Calculated properties

Zn$_3$PbTe$_4$ (I-42m, #121)
functional: rVV10
remark: doubtful: it includes the strain energy of another functional's geometry
ΔH$_f$: -0.3 eV/atom

AuK$_2$I$_3$Br$_2$ (P-1, #2)
functional: HSE
ΔH$_f$: -1.0 eV/atom

Ta4N3 (I4/mmm)
functional: GGA-PBEsol
ΔH$_f$: -1.1 eV/atom

CdSnAsP (Ama2), C2 order with 58% unlike pairs
functional: r²SCAN
ΔH$_f$: -0.2 eV/atom

ZnIr$_2$Mn (Fm-3m, #225)
functional: MACE-MPA-0 (machine-learned potential)
remark: not the ground state
ΔH$_f$: -0.2 eV/atom

Mg$_3$SSe$_2$ (Immm, #71)
functional: WC
ΔH$_f$: -1.4 eV/atom

Y5LiIn4 (P4/mmm)
functional: GGA-PBEsol
ΔH$_f$: -0.4 eV/atom

Ta$_2$Cd$_2$O$_7$ (C2/m, #12)
functional: HSE
ΔH$_f$: -2.3 eV/atom

VZr$_2$HfSe$_8$ (P2/m, #10)
functional: PET-OMat-S (machine-learned potential)
remark: doubtful: it includes the strain energy of another functional's geometry
ΔH$_f$: -1.1 eV/atom

Rh4Zn3Bi (I4/mmm)
functional: HSE
remark: doubtful: it includes the strain energy of another functional's geometry
ΔH$_f$: -0.5 eV/atom

Ni$_2$Fe$_3$ (P-3m1, #164)
functional: r²SCAN
ΔH$_f$: 0.2 eV/atom

TaHf$_2$Te$_6$ (C2/m, #12)
functional: rVV10
ΔH$_f$: -0.6 eV/atom

Cu$_5$Mn (Cmmm, #65)
functional: PET-OMat-S (machine-learned potential)
ΔH$_f$: 0.1 eV/atom

Al$_3$Au$_8$Mg$_4$Si (Pm-3m, #221)
functional: r²SCAN
ΔH$_f$: -0.4 eV/atom

C$_{26}$H$_8$Br$_2$F$_{14}$N$_2$O$_4$ (P-1, #2)
functional: r2SCAN+D4
remark: doubtful: it includes the strain energy of another functional's geometry
ΔH$_f$: -0.7 eV/atom

AuPd$_5$Sb (P4/mmm, #123)
functional: PET-MAD-S 1.6 (machine-learned potential)
ΔH$_f$: -0.3 eV/atom

In$_2$Au$_2$Sb (P3m1, #156)
functional: WC
remark: doubtful: it includes the strain energy of another functional's geometry
ΔH$_f$: 0.0 eV/atom

Sb$_2$S$_7$ (P-1, #2)
functional: LDA
remark: doubtful: it includes the strain energy of another functional's geometry
ΔH$_f$: -0.1 eV/atom

Bi$_4$Ca$_4$Sr$_3$BaS$_2$ (Amm2, #38)
functional: MS2
remark: doubtful: it includes the strain energy of another functional's geometry
ΔH$_f$: -1.3 eV/atom

Sn$_3$SrBa$_2$O$_9$ (Cmmm, #65)
functional: GGA-PBEsol
ΔH$_f$: -2.3 eV/atom

PdMn$_2$Zr$_3$ (P4/mmm, #123)
functional: GGA-PBEsol
ΔH$_f$: -0.3 eV/atom

Al$_2$Ni$_4$NbSc (P-6m2, #187)
functional: SevenNet-l3i5 (machine-learned potential)
ΔH$_f$: -0.6 eV/atom

V3Cr2C2N3 (R3m)
functional: r²SCAN
ΔH$_f$: -0.7 eV/atom

AgSbS$_2$ (P4mm, #99)
functional: MS2
ΔH$_f$: -0.1 eV/atom
measured: AgSbS2 (phase not stated): formation enthalpy = -103 kJ/mol (298 K, EMF)

Co$_6$RhRu (Pmm2, #25)
functional: GGA-PBEsol
ΔH$_f$: 0.1 eV/atom

NaCdPS4 (I-4)
functional: r²SCAN
ΔH$_f$: -0.7 eV/atom

AgCu$_2$ (I4/mmm, #139)
functional: TM
remark: doubtful: it includes the strain energy of another functional's geometry
ΔH$_f$: 0.1 eV/atom

HfTiNbSn (P4mm)
functional: PBEsol+SOC
ΔH$_f$: -0.3 eV/atom

Zn$_2$HgCdS$_4$ (Ama2, #40)
functional: GGA-PBEsol
ΔH$_f$: -0.6 eV/atom

Ag6CdAl (P4/mmm)
functional: GGA-PBEsol
ΔH$_f$: -0.1 eV/atom

Ti3Mo5 (Cmmm)
functional: PET-MAD-S 1.6 (machine-learned potential)
ΔH$_f$: -0.1 eV/atom

ordered Ta$_{0.5}$Nb$_{0.5}$Fe$_2$ (P-3m1, #164)
functional: MACE-MPA-0 (machine-learned potential)
ΔH$_f$: -0.2 eV/atom